Simulation summary

We ran PET-OMat-S (machine-learned potential) on Zn4S3Se [Pmn21, No. 31] and found that its formation energy is -0.79 eV per atom.
When Li2MnSnSe4 [I-4, No. 82] (+1.5% biaxial strain in the (001) plane) is calculated with RS-DDH, the largest spin moment on one atom is 4.517 μB.